First-principles data

PBEsol run on GaAl2N3 (No. 139) finished: hole eff. mass (directional harmonic avg.) = 0.731 m0
PET-OMAD-S (machine-learned potential) run on Ti2HfCN2 (No. 139) finished: V/N = 10 Å³/atom
PET-MAD-S 1.6 (machine-learned potential) run on NbRuPtCu (No. 99) finished: V/N = 15 Å³/atom
PBEsol run on AlB2-type TaB2 (P6/mmm), -3% biaxial strain in the (11-20) plane, other dimensions held finished: frequency of the lowest Γ-point optical mode (negative values denote imaginary frequencies) = 436.2 cm⁻¹, e-ph coupling constant = 0.703, 300 K electron mean free path = 9.136 nm
MACE-MPA-0 (machine-learned potential) run on Ti2AlC MAX phase finished: V/N = 14 Å³/atom
LDA run on HfZrNi4Si4 (Cmmm) finished: density of electronic states g(E) within roughly 0.4 eV on either side of the Fermi level = 0.564 states/eV per atom
LDA run on Sr3CaZn2N4 (Amm2) (remark: doubtful) finished: hole eff. mass (directional harmonic avg.) = 0.750 m0
r²SCAN run on HfMoN (No. 156) finished: V/N = 14 Å³/atom